PBEsol ΔSCF on r2SCAN+rVV10 geometries gives a surface O atom (bonded to H and Si, and to Nb of the adsorbate; donating an H bond to O; 0.1 Å below the adsorbate-free surface's top heavy atom) beside intact adsorbed NbCl5 on amorphous SiO2 surface at a coverage of 4.1 OH per nm² (adsorbed at an areal density of 0.69/nm²) (remark: its lab check passed, but had no case like this; one small patch, and a learned potential made the glass; the surface is metastable, as it has a lower form) an EB(O 1s) (adsorbate-free surface E_vac = 0, calibrated to one experimental line) of 538.50 eV and an O 1s core-level shift with respect to the substrate line of 0.34 eV. PBEsol ΔSCF on r2SCAN+rVV10 geometries gives an O atom (in C2F3O2; bonded to C, and to Al of the surface) of reacted CF3COOH (split into C2F3O2 (on Al) and H (on O)) on bare, unpassivated (0001) surface of the α polymorph of Al2O3 (adsorbed at an areal density of 0.73/nm²) (remark: its lab check passed, but had no case like this; other products may be lower) an EB(O 1s) (adsorbate-free surface E_vac = 0, calibrated to one experimental line) of 537.72 eV and an O 1s core-level shift with respect to the substrate line of 2.26 eV.